Computed values

GGA-PBEsol gives the band of the symmetric C-H stretch of CH2 bonded to two C (mixed with the C-H stretch of CH2 bonded to two C; the lower in wavenumber of 2 such; one mode per cell) at the reacting site after the step O-H* + Ir(EtCp)(cod) → O-Ir(cod)* + EtCpH (cod = 1,5-cyclooctadiene) on α-cristobalite SiO$_2$(101) with a single-silanol density of 4.9 nm⁻² (A$_{cell}$ = 1.6 nm²) (remark: such values missed their lab check in r2SCAN+rVV10; another conformer than in r2SCAN+rVV10; the product may have lower forms) an ω$_{harm}$ of 2927 cm-1.